{"compound": "Cu₂MgSiSSe₃", "space_group": "Cm, #8", "system": "-0.8% biaxial strain in the (001) plane", "method": "PET-MAD-S 1.6 (machine-learned potential)", "strain energy [meV atom⁻¹]": 0.587, "average in-plane stress (tensile positive) [GPa]": -0.573}